DFT results

[r2SCAN-D4//ωB97X-D3(BJ)] gas-phase oxidative addition WCp2 + CH3OH → WH(CH3O)Cp2 (remark: the same calculation in ωB97M-V missed its lab check on activation energies; strong spin-orbit coupling is left out): enthalpy of the singlet transition state relative to the separated reactants at 298 K = 2.9 kJ/mol
[r2SCAN-D4//PBE0-D3(BJ)] gas-phase reaction BMe2(NiPr2) → BMe2(NHiPr) + propene (remark: not checked against measurements): one-step activation enthalpy at 298 K = 307.7 kJ/mol
[r2SCAN-D4//ωB97X-D3(BJ)] gas-phase reaction HfCp2Cl2 + SiH(NH2)3 → HfHCp2Cl + SiCl(NH2)3, second reactant: a molecular model of a hydride on nitride; surface modeled: silicon nitride (remark: not checked against measurements): enthalpy of the singlet transition state relative to the separated reactants at 298 K = 80.4 kJ/mol
[CCSD(T)//PBE0-D3(BJ)] gas-phase reaction Ru(EtCp)Et(CO)2 + NH3 → RuEt(NH2)(CO)2 + EtCpH (remark: not checked against measurements; the saddle lies below the separated products; the barrier from the reactants' complex may be much higher): single-step enthalpy barrier at 298 K from separated reactants = 159.4 kJ/mol
[PBE0-D3(BJ)] gas-phase reaction ZrCp2Me2 + HF → ZrCp2MeF + CH4 (remark: not checked against measurements; the reactants first form a complex; the barrier from the reactants' complex may be much higher): single-step enthalpy barrier at 298 K from separated reactants = -9.4 kJ/mol, ΔS_act at 298 K, 1 bar (one step, reactants at infinite separation) = -149 J/(mol K)
[ωB97M-V//ωB97X-D3(BJ)] gas-phase protolysis Rh(CH2CHCH2)3 + HN(CH3)2 → Rh(CH2CHCH2)2(N(CH3)2) + CH3CHCH2 (remark: this method missed its lab check on activation energies; the saddle lies below the separated products): enthalpy of the singlet transition state relative to the separated reactants at 298 K = 78.3 kJ/mol
[ωB97M(2)//PBE0-D3(BJ)] the gas-phase reaction Al(NiPr2)3 → Al(NHiPr)(NiPr2)2 + propene (remark: not checked against measurements): one-step activation enthalpy at 298 K = 271.2 kJ/mol
[r2SCAN-D4//PBE0-D3(BJ)] gas-phase reaction GeCl3(NEt2) → GeHCl3 + EtN=CHMe (remark: not checked against measurements): one-step activation enthalpy at 298 K = 249.9 kJ/mol
[ωB97M-V//PBE0-D3(BJ)] gas-phase reaction Ti(NMe2)3(NiPr2) → Ti(NHiPr)(NMe2)3 + propene (remark: not checked against measurements): one-step activation enthalpy at 298 K = 281.4 kJ/mol, Gibbs activation energy of the one-step reaction at 298 K and 1 bar = 283 kJ/mol, Gibbs activation energy of the one-step reaction at 500 K and 1 bar = 284 kJ/mol, Gibbs activation energy of the one-step reaction at 700 K and 1 bar = 285 kJ/mol
[PBE0-D3(BJ)//ωB97X-D3(BJ)] gas-phase oxidative addition MoCp2 + NH3 → MoH(NH2)Cp2 (remark: the same calculation in ωB97M-V missed its lab check on activation energies): activation enthalpy at 298 K relative to the separated reactants on the triplet surface = 147.5 kJ/mol
[PBE0-D3(BJ)//ωB97X-D3(BJ)] protolytic ligand substitution of MoCl₅(g) with HN(CH₃)₂(g) that produces Mo(N(CH₃)₂)Cl₄(g) and releases HCl(g) (remark: the same calculation in ωB97M-V missed its lab check on activation energies): Δ‡H at 298 K (doublet PES, referenced to separated reactants) = 8.8 kJ/mol
[r2SCAN-D4//ωB97X-D3(BJ)] gas-phase abstraction Ir(MeCp)(chd) + NH2 → Ir(cyclo[C(CH2)CHCHCHCH])(chd) + NH3, chd: 1,3-cyclohexadiene (remark: the same calculation in ωB97M-V missed its lab check on activation energies): Δ‡H at 298 K (doublet PES, referenced to separated reactants) = 0.6 kJ/mol